First-principles data

## Ir1 Ni5 Pd2 Si8 (Pm, #6), uniaxial strain ∥ [100]: -0.75%
DFT-PBE results
longest distance from Ir to its first shell of neighbours: 2.911 Å
mean transverse strain: 0.279 %

## Ir1 Mn2 Pd1 (C2/m, #12), +1% biaxial strain parallel to (001)
DFT-PBEsol results
longest distance from Ir to its first shell of neighbours: 2.789 Å
strain normal to the (001) plane: -0.757 %

## Al4 Co1 Ir1 (Cmmm, #65), uniaxial strain ∥ [100]: -1.5%
DFT-PBEsol results
longest distance from Ir to its first shell of neighbours: 2.668 Å
mean transverse strain: 0.359 %

## Ir1 Mo1 O5 (Amm2, #38), -2.4% biaxial strain parallel to (001)
DFT-r2SCAN results
longest distance from Ir to its first shell of neighbours: 2.055 Å
strain normal to the (001) plane: 1.105 %

## Ir2 Pt1 Si4 Ti1 (Pm, #6), uniaxial strain ∥ [001]: -3%
DFT-PBEsol results
longest distance from Ir to its first shell of neighbours: 2.974 Å
mean transverse strain: 1.184 %

## IrCuAl2 (Cmme), +2.4% biaxial strain in the (010) plane
DFT-PBEsol results
longest distance from Ir to its first shell of neighbours: 3.245 Å
strain normal to the (010) plane: -1.472 %

## B2 Fe1 Ir2 Mo1 (Pmn21, #31), +1% biaxial strain parallel to (010)
DFT-PBEsol results
longest distance from Ir to its first shell of neighbours: 2.249 Å
strain normal to the (010) plane: -1.339 %

## Ir1 Mn1 (C2/m, #12), +1.5% biaxial strain parallel to (001)
DFT-PBEsol results
longest distance from Ir to its first shell of neighbours: 2.723 Å
strain normal to the (001) plane: -0.643 %

## Ge1 Ir1 (Pnma, #62), +0.5% biaxial strain parallel to (001)
DFT-r2SCAN results
longest distance from Ir to its first shell of neighbours: 3.179 Å
strain normal to the (001) plane: -0.538 %

## Hf1 Ir1 O8 Ru2 (C2/m, #12), uniaxial strain ∥ [100]: -1.2%
DFT-PBE results
longest distance from Ir to its first shell of neighbours: 2.036 Å
mean transverse strain: 0.472 %

## Au1 Ir1 Li1 (Imma, #74), uniaxial strain ∥ [100]: -1.2%
DFT-PBEsol results
longest distance from Ir to its first shell of neighbours: 2.671 Å
mean transverse strain: 0.370 %

## Ag1 Ir1 Mo4 Pt2 (Pmm2, #25), -0.75% biaxial strain parallel to (001)
DFT-r2SCAN results
longest distance from Ir to its first shell of neighbours: 2.796 Å
strain normal to the (001) plane: 0.589 %

## Fe1 Ir1 Ni2 (Pmm2, #25), uniaxial strain ∥ [010]: +1.5%
DFT-PBE results
longest distance from Ir to its first shell of neighbours: 2.673 Å
mean transverse strain: -0.537 %

## Ir2 Ni1 Pt1 Si4 (Amm2, #38), -3.6% biaxial strain parallel to (010)
DFT-PBEsol results
longest distance from Ir to its first shell of neighbours: 2.597 Å
strain normal to the (010) plane: 8.230 %

## Ir1 Pt1 Si2 (P21/m, #11), +0.75% biaxial strain parallel to (100)
DFT-PBEsol results
longest distance from Ir to its first shell of neighbours: 3.021 Å
strain normal to the (100) plane: -0.434 %

## IrPtNi2Si4 (Pm), +0.5% uniaxial strain along [001]
DFT-r2SCAN results
longest distance from Ir to its first shell of neighbours: 2.852 Å
mean transverse strain: -0.151 %